GFN1-xTB (tight binding) run on Se8W2Zr (space group #164) finished: bulk modulus = 32 GPa
DFT-PBEsol run on ordered W0.5Mo0.5IrCo2 (space group #38), -1% biaxial strain in the (001) plane finished: volume = 12.2 Å³ per atom